When the Hf_La–O_i pair in hexagonal lanthanum sesquioxide (space group P-3m1, #164) (charge -1, C3 but nearly C3v symmetry, local vibrational mode: the 4th highest of 4, mainly a stretch of Hf-O) is calculated with DFT (r2SCAN) (remark: its lab check passed, but had no case like this; the structure may be metastable in r2SCAN; may lie within the host's longitudinal optical band), the ω_harm is 560 cm^-1.
We ran DFT (PBEsol) on the band of the twist of GeH2 bonded to Ge and Si (one mode per cell) at the reacting site after the step Ge2H6(g) → Ge2H5* + H* (at two bonded surface atoms (bare Si and bare Si)) on otherwise H-passivated (110) surface of Si (1.3 nm² surface cell) (remark: the product may have lower forms) and found that its harmonic vibrational wavenumber ν̃ is 611 cm^-1.
When the La_Zr–H_i pair in hafnium zirconate (HfZrO4) (space group Pc, #7) (polar orthorhombic phase, Hf and Zr in alternate (001) planes, charge -2, C1 symmetry, local vibrational mode: the highest of 3) is calculated with PBEsol at r²SCAN's lattice, the vibrational wavenumber in the harmonic approximation using a cell with 96 sites and a single k point is 1374 cm^-1.
When the band of the symmetric C-H stretch of CH3 bonded to Si (one mode per cell) at the reacting site before the step SiMe3* → SiMe2* + Me* (earlier: SiMe3(NMe2) dissociates at its bond to NMe2) on pristine Ru(0001) (1.0 nm² surface cell) is calculated with DFT (PBEsol) (remark: such values missed their lab check in r2SCAN+rVV10), the harmonic vibrational wavenumber ν̃ is 2929 cm^-1.
When the band of the Si-O stretch of OH bonded to Si (mixed with the motion of the slab's own bonds; the 2nd highest in wavenumber of 3 such; 2 modes per cell) at the reacting site after the step O-H* + HfCl4 → O-HfCl3* + HCl on amorphous SiO2 with a surface OH density of 4.1 nm⁻² (1.5 nm² surface cell) is calculated with DFT (PBEsol) (remark: such values missed their lab check in r2SCAN+rVV10; one small patch, and a learned potential made the glass; the product may have lower forms), the intensity-weighted mean harmonic frequency is 958 cm^-1.
We ran r²SCAN+rVV10 on the band of the Ga-O stretch of OH bonded to Ga (mixed with the bend of OH bonded to two Zn; the lower in wavenumber of 2 such; 2 modes per cell) at the reacting site before the step O-H* + WF6 → O-WF5* + HF on amorphous InGaZnO4 with a surface OH density of 6.9 nm⁻² (1.2 nm² surface cell) (remark: such values missed their lab check in r2SCAN+rVV10; one small patch, and a learned potential made the glass) and found that its intensity-weighted mean harmonic frequency is 618 cm^-1 and its harmonic freq. (deuterated, H → D) is 523 cm^-1.
We ran DFT (r2SCAN) on the C_O–F_O pair in c-diindium trioxide (charge +1, C1 symmetry, local vibrational mode: the highest of 3, mainly a stretch of In-C) (remark: its lab check passed, but had no case like this) and found that its ω_harm is 715 cm^-1, its harmonic LVM frequency (defect carbon as ¹³C instead of ¹²C) is 695 cm^-1 and its harmonic wavenumber after ¹⁶O → ¹⁸O isotopic substitution of one oxygen atom 1.58 Å from the defect's carbon is 709 cm^-1.
When the P_Ge–P_Si pair in zinc-blende SiGe (space group F-43m, #216) (an ordered alloy, charge +1, C3v symmetry, local vibrational mode: the only one, 2-fold degenerate) is calculated with RPBE at r²SCAN's lattice, the vibrational wavenumber in the harmonic approximation using a cell with 64 sites and a single k point is 436 cm^-1.
We ran r²SCAN+rVV10 on the band of the bend of OH bonded to Si (3 modes per cell) at the reacting site before the step O-H* + HfCl4 → O-HfCl3* + HCl on β-Si3N4(0001) with OH and NH coverages of 6.0 and 6.0 nm⁻² (1.5 nm² surface cell) (remark: such values missed their lab check in r2SCAN+rVV10) and found that its intensity-weighted mean harmonic frequency is 988 cm^-1 and its harmonic freq. (deuterated, H → D) is 752 cm^-1.
When the band of the skeletal bend at Mo bonded to Cl and three O (mixed with the skeletal bend at Ga bonded to three As and O; one mode per cell) at the reacting site after the step O-H* + MoO2Cl2 → O-MoO2Cl* + HCl on GaAs(110) surface with each top-layer Ga capped by one OH and each top-layer As by one H (1.4 nm² surface cell) is calculated with rev-vdW-DF2 (remark: the product may have lower forms), the harmonic vibrational wavenumber ν̃ is 325 cm^-1.
When the band of the torsion of OH bonded to Hf (mixed with the motion of the slab's own bonds; one mode per cell) at the reacting site before the step O-H* + RuCp2 → O-Ru(C5H5)* + CpH on OH-covered monoclinic HfO2(-111) (2.3 terminal OH nm⁻², 2.3 bridging OH nm⁻²) (1.3 nm² surface cell) is calculated with DFT (PBEsol) (remark: such values missed their lab check in r2SCAN+rVV10; less sure, as it couples to atoms that were held), the harmonic vibrational wavenumber ν̃ is 545 cm^-1.
When a gain peak (mostly the antisymmetric deformation of CH3 bonded to Si; the highest in wavenumber of 3 such) in the infrared difference spectrum (after less before, reacting groups only, field normal to the surface, 20 cm-1 line width) of the step SiMe3Cl → SiMe3* + Cl* on bare (0001) surface of α-Al2O3 (1.4 nm² surface cell) is calculated with r²SCAN+rVV10 (remark: such values missed their lab check in r2SCAN+rVV10; other bonds also changed, which the equation doesn't show; the product may have lower forms), the harmonic vibrational wavenumber ν̃ is 1501 cm^-1.
When the band of the Si-C stretch of CH3 bonded to Si (one mode per cell) at the reacting site after the step SiMe3(NMe2) → SiMe3* + NMe2* on bare W(110) (1.1 nm² cell) is calculated with rev-vdW-DF2 (remark: such values missed their lab check in r2SCAN+rVV10; the product may have lower forms), the harmonic vibrational wavenumber ν̃ is 636 cm^-1.
We ran r²SCAN+rVV10 on a gain peak (mostly the antisymmetric deformation of CH3 bonded to C) in the infrared difference spectrum (after less before, reacting groups only, field normal to the surface, 20 cm-1 line width) of the step ZnEt2 → ZnEt* + Et* on bare Ir(111) (1.0 nm² cell) (remark: such values missed their lab check in r2SCAN+rVV10; noisy force constants; the product may have lower forms) and found that its harmonic vibrational wavenumber ν̃ is 1438 cm^-1.
We ran RPBE at r²SCAN's lattice on the Ge_Y–N_O pair in cubic yttrium sesquioxide (charge +1, C1 symmetry, local vibrational mode: the 2nd highest of 4, mainly a stretch of Ge-N) (remark: its lab check passed, but had no case like this) and found that its ω_harm is 632 cm^-1.
When the band of the antisymmetric C-H stretch of CH3 bonded to N (the highest in wavenumber of 3 such; one mode per cell) at the reacting site after the step Hf(NMe2)4 → Hf(NMe2)3* + NMe2* on bare AlN(10-10) (0.9 nm² surface cell) is calculated with rev-vdW-DF2 (remark: the product may have lower forms), the harmonic vibrational wavenumber ν̃ is 3025 cm^-1.
When the Al_Zr–C_O pair in monoclinic zirconium(IV) oxide (space group P2_1/c, #14) (charge +1, at a 3-fold site of O, C1 symmetry, local vibrational mode: the only one, an asymmetric O-C-Al stretch) is calculated with DFT (r2SCAN) (remark: its lab check passed, but had no case like this), the ω_harm is 987 cm^-1, the harmonic LVM frequency (defect carbon as ¹³C instead of ¹²C) is 962 cm^-1 and the harmonic wavenumber after ¹⁶O → ¹⁸O isotopic substitution of one oxygen atom 1.43 Å from the defect's carbon is 977 cm^-1.
When the Cu_Zn–Si_Zn pair in zinc monoxide (ZnO) (charge +2, C1 symmetry, local vibrational mode: the 3rd highest of 4, mainly a stretch of O-Si) is calculated with DFT (r2SCAN) (remark: its lab check passed, but had no case like this), the ω_harm is 811 cm^-1, the wavenumber ν̃ in the harmonic approximation (Si-30 replacing Si-28 on the defect's Si site) is 799 cm^-1 and the harmonic wavenumber after ¹⁶O → ¹⁸O isotopic substitution of one oxygen atom 1.67 Å from the defect's silicon is 800 cm^-1.
When the B_Si–Ga_Si pair in 4H-carborundum (4H polytype, charge -1, C1 symmetry, local vibrational mode: the 3rd highest of 3, in a phonon gap) is calculated with PBEsol at r²SCAN's lattice (remark: its lab check passed, but had no case like this), the vibrational wavenumber in the harmonic approximation using a cell with 96 sites and a single k point is 654 cm^-1.
We ran rev-vdW-DF2 on the band of the scissor of SH2 bonded to Zn (2 modes per cell) at the reacting site after the step S-H* + HfCl4 → S-HfCl3* + HCl on zinc-blende ZnS(110), with one H2S for each top Zn, a third of them split into SH and H (1.2 nm² cell) (remark: the product may have lower forms) and found that its intensity-weighted mean harmonic frequency is 1120 cm^-1.
We ran DFT (r2SCAN) on F_N in gallium mononitride (GaN) (charge 0, C1 symmetry, local vibrational mode: the only one, in a phonon gap) (remark: its lab check passed, but had no case like this) and found that its ω_harm is 429 cm^-1.
When the Se_P–H_i pair in indium monophosphide (InP) (charge 0, C3v symmetry, local vibrational mode: the highest of 2 found about its light atoms, mainly a stretch of In-H) is calculated with PBEsol at r²SCAN's lattice (remark: rough, as the stretch pulls hard on its neighbours), the vibrational wavenumber in the harmonic approximation using a cell with 64 sites and a single k point is 1260 cm^-1.
We ran r²SCAN+rVV10 on the band of the antisymmetric Si-H stretch of SiH3 bonded to Si (4 modes per cell) at the reacting site after the step Si2H6(g) → SiH3* + SiH3* (at the two atoms of one dimer (bare Si and bare Si)) on otherwise H-covered Si0.75Ge0.25(001)-2×1 (2.4 nm² cell) (remark: the product may have lower forms) and found that its intensity-weighted mean harmonic frequency is 2209 cm^-1, its Morse-estimated fundamental ν_01 is 2132 cm^-1 and its harmonic freq. (deuterated, H → D) is 1596 cm^-1.
We ran r²SCAN+rVV10 on the band of the rock of CH3 bonded to Si (mixed with the antisymmetric Si-C stretch of CH3 bonded to Si; the 3rd highest in wavenumber of 3 such; 2 modes per cell) at the reacting site after the step SiMe3(NMe2) → SiMe3* + NMe2* on bare InAs(110) (1.6 nm² surface cell) (remark: the product may have lower forms) and found that its intensity-weighted mean harmonic frequency is 699 cm^-1 and its harmonic freq. (deuterated, H → D) is 535 cm^-1.